DFT results

Crystal	Symmetry	Case	Functional	Remark	ΔE_sub [eV]
TiV5Sn2	P-4m2	point defect Ge_Sn, 1 in 8	LDA	doubtful: it includes the strain energy of another functional's geometry	-0.98
IrPTe	Pbca	point defect As_P, 1 in 8	LDA	doubtful: it includes the strain energy of another functional's geometry	0.51
LaYCu2O2Te2	P4mm	As substituting for Te (site 1 of 2), 1 in 8	r2SCAN	-	0.53
Cu2ZnAsS4	I-42m	point defect Cl_S, 1 in 16	PBEsol	-	-0.80